Simulation summary

Task: estimate the HSE06 with independent particles result for stannite Cu2CdSiTe4 [I-42m] (wavelength: 248).
Answer: HSE06 absorption coefficient at 248 nm 100.16 per μm and independent-particle optical dielectric constant from the HSE06 band structure 8.65

Q: What does HSE06 with independent particles give for SnGa2MgN4 [Pmn2_1] (wavelength: 248)?
A: The HSE06 absorption coefficient at 248 nm is 16.09 per μm and the independent-particle optical dielectric constant from the HSE06 band structure is 4.88.

Q: What does HSE06 with independent particles give for ordered PbTe0.5S0.5 [R-3m] (wavelength: 248)?
A: The HSE06 absorption coefficient at 248 nm is 131.30 per μm and the independent-particle optical dielectric constant from the HSE06 band structure is 15.34.